Calculated properties

Zn-Ga-Al compound Zn2GaAl in P4/mmm, No. 123 by DFT-r2SCAN -> Re(ε) at 633 nm -39, imaginary part of the dielectric function at 633 nm 39
Ca2As (calcium arsenide) in Fm-3m, No. 225 by r2SCAN+rVV10 -> Re(ε) at 633 nm 3.6, imaginary part of the dielectric function at 633 nm 3.9
La-Pd-Au compound La2PdAu in Amm2, No. 38 by DFT-r2SCAN -> Re(ε) at 633 nm -2.7, imaginary part of the dielectric function at 633 nm 12
Ag-Zn-In compound Ag4ZnIn7 in P-3m1, No. 164 by DFT-r2SCAN -> Re(ε) at 633 nm -28, imaginary part of the dielectric function at 633 nm 22
Pa3Pd2Si4 in C2/m by DFT-r2SCAN -> Re(ε) at 633 nm 1.9, imaginary part of the dielectric function at 633 nm 22
ZrTaRu in Cmcm by DFT-r2SCAN -> Re(ε) at 633 nm 5.6, imaginary part of the dielectric function at 633 nm 37
Mg2Cu6P5 (magnesium copper phosphide) in I4/mmm, No. 139 by DFT-r2SCAN -> Re(ε) at 633 nm 11, imaginary part of the dielectric function at 633 nm 14
Mg3ZnAl3Ge2 (magnesium zinc aluminum germanide) in P-62m, No. 189 by DFT-r2SCAN -> Re(ε) at 633 nm 6.5, imaginary part of the dielectric function at 633 nm 41